Calculated properties

PBEsol+DMFT gives Ni5Se2Sn (Fmmm, No. 69) a largest screened d-shell local moment in the paramagnetic phase of 0.103 μ_B, a largest instantaneous d-shell moment m_inst of 1.020 μ_B and an effective mass enhancement of 1.426.

PBEsol+DMFT predicts that an antimony-on-manganese substitution (SbMn) in MnNi3S4 (P-43m, No. 215) (1 in 4) has a largest screened d-shell local moment in the paramagnetic phase of 0.270 μ_B and a largest instantaneous d-shell moment m_inst of 2.004 μ_B.

PBEsol+DMFT predicts that a (11-20) slab of CuOSZn (P3m1, No. 156) (10.0 Å film) has a largest screened d-shell local moment in the paramagnetic phase of 0.084 μ_B, a largest instantaneous d-shell moment m_inst of 0.565 μ_B and an effective mass enhancement of 1.065.

PBEsol+DMFT gives Nb substituting for Pb in Ni2PbPtO6 (R3) (1 in 4) a largest screened d-shell local moment in the paramagnetic phase of 1.846 μ_B and a largest instantaneous d-shell moment m_inst of 1.897 μ_B.

PBEsol+DMFT gives a titanium-on-yttrium substitution (TiY) in MoO6Y3 (R-3, No. 148) (16.7% Ti) a largest screened d-shell local moment in the paramagnetic phase of 2.753 μ_B and a largest instantaneous d-shell moment m_inst of 2.922 μ_B.

PBEsol+DMFT gives a (100) slab of manganese titanate (Pnma, No. 62) (10.6 Å film) (remark: not the ground state) a largest screened d-shell local moment in the paramagnetic phase of 4.834 μ_B and a largest instantaneous d-shell moment m_inst of 4.851 μ_B.

PBEsol+DMFT predicts that Hf4S10Ti (P-3m1, No. 164) has a largest screened d-shell local moment in the paramagnetic phase of 0.000 μ_B and a largest instantaneous d-shell moment m_inst of 1.381 μ_B.

PBEsol+DMFT gives a gallium-on-arsenic substitution (Ga_As) (8-fold site) in As2V3 (P4/m, No. 83) (1 in 16) a largest screened d-shell local moment in the paramagnetic phase of 1.866 μ_B and a largest instantaneous d-shell moment m_inst of 2.507 μ_B.

PBEsol+DMFT predicts that Co3GeSc4 (P4/mmm, No. 123) has a largest screened d-shell local moment in the paramagnetic phase of 0.342 μ_B, a largest instantaneous d-shell moment m_inst of 1.446 μ_B and an effective mass enhancement of 1.553.

PBEsol+DMFT predicts that the (11-20) surface of Ir2CoAl (P3m1) (4.1 Å film) has a largest screened d-shell local moment in the paramagnetic phase of 0.936 μ_B, a largest instantaneous d-shell moment m_inst of 1.625 μ_B and an effective mass enhancement of 1.854.

PBEsol+DMFT gives Co4MoNb (P-6m2, No. 187) a largest screened d-shell local moment in the paramagnetic phase of 0.327 μ_B and a largest instantaneous d-shell moment m_inst of 1.794 μ_B.

PBEsol+DMFT gives Fe6GaSi (P4/mmm, No. 123) a largest screened d-shell local moment in the paramagnetic phase of 2.369 μ_B and a largest instantaneous d-shell moment m_inst of 2.634 μ_B.

PBEsol+DMFT gives AgCoCu (C2/m, No. 12) a largest screened d-shell local moment in the paramagnetic phase of 1.149 μ_B, a largest instantaneous d-shell moment m_inst of 1.693 μ_B and an effective mass enhancement of 3.172.

PBEsol+DMFT gives a gallium-on-germanium substitution (GaGe) in copper cobalt germanium sulfide (I-42m, No. 121) (1 in 4) (remark: not the ground state) a largest screened d-shell local moment in the paramagnetic phase of 2.807 μ_B and a largest instantaneous d-shell moment m_inst of 2.869 μ_B.

PBEsol+DMFT predicts that a (110) film of CrMnIrSi (about 8 Å thick, with V for the outermost Cr) has a largest screened d-shell local moment in the paramagnetic phase of 3.267 μ_B and a largest instantaneous d-shell moment m_inst of 3.491 μ_B.

PBEsol+DMFT predicts that a hafnium-on-lead substitution (HfPb) in tetragonal lead titanate (1 in 8) (remark: doubtful: the result may have an error that comes from the set-up or the analysis) has a largest screened d-shell local moment in the paramagnetic phase of 0.041 μ_B and a largest instantaneous d-shell moment m_inst of 1.156 μ_B.

PBEsol+DMFT predicts that K3NiO2 (P41212) has a largest screened d-shell local moment in the paramagnetic phase of 1.037 μ_B and a largest instantaneous d-shell moment m_inst of 1.189 μ_B.

PBEsol+DMFT gives an aluminum-on-germanium substitution (AlGe) (site 2 of 2) in Fe2Ge3Mn (Cmmm, No. 65) (1 in 18) a largest screened d-shell local moment in the paramagnetic phase of 2.285 μ_B and a largest instantaneous d-shell moment m_inst of 2.775 μ_B.

PBEsol+DMFT gives a neutral hafnium vacancy defect (VHf) (next to 4 Hf and 12 Mn) in AlHf3Mn8 (P3m1, No. 156) (36-atom cell) a largest screened d-shell local moment in the paramagnetic phase of 0.685 μ_B and a largest instantaneous d-shell moment m_inst of 2.156 μ_B.

PBEsol+DMFT predicts that a neutral oxygen vacancy defect (VO) in CoIrO6Sr (P312, No. 149) (27-atom cell) has a largest screened d-shell local moment in the paramagnetic phase of 0.085 μ_B and a largest instantaneous d-shell moment m_inst of 1.371 μ_B.

PBEsol+DMFT predicts that CrRh3 (Pm-3m, No. 221) has a largest screened d-shell local moment in the paramagnetic phase of 1.670 μ_B, a largest instantaneous d-shell moment m_inst of 2.637 μ_B and an effective mass enhancement of 2.447.

PBEsol+DMFT gives a (001) slab of Ge6MoV2 (C222, No. 21) (13.2 Å film) a largest screened d-shell local moment in the paramagnetic phase of 1.440 μ_B, a largest instantaneous d-shell moment m_inst of 2.352 μ_B and an effective mass enhancement of 1.844.

PBEsol+DMFT predicts that a (110) slab of CrFe2V (F-43m, No. 216) (6.0 Å film) has a largest screened d-shell local moment in the paramagnetic phase of 1.437 μ_B, a largest instantaneous d-shell moment m_inst of 2.278 μ_B and an effective mass enhancement of 2.564.

PBEsol+DMFT gives C2N2Nb3Ta (P-6m2, No. 187) a largest screened d-shell local moment in the paramagnetic phase of 0.073 μ_B and a largest instantaneous d-shell moment m_inst of 1.628 μ_B.